Simulation summary

- anatase TiO2(001) hydroxylated to 4.7 terminal OH groups/nm², surface Ti atom (bonded to 4 O, and to O of the adsorbate; 1.5 Å below the adsorbate-free surface's top heavy atom) beside the adsorbed product of the step OH* + EtOH → OEt* + H2O, at a coverage of 0.78/nm²: r²SCAN ΔSCF on r²SCAN+rVV10 geometries (remark: the real surface's full reconstruction is left out; its calibration, in a metal, may not carry over; the product may have lower forms; less sure for a transition metal in a compound) core-level Ti 2p3/2 binding energy (from the vacuum level of the adsorbate-free surface, calibrated to one measured line) 463.18 eV